formula, space group, theory, mean interatomic distance between mercury and its 3 nearest neighbouring atoms [Å], mean interatomic distance between cadmium and its 3 nearest neighbouring atoms [Å]
Cu4CdHgSi2O8, Pm, r2SCAN, 2.391, 2.223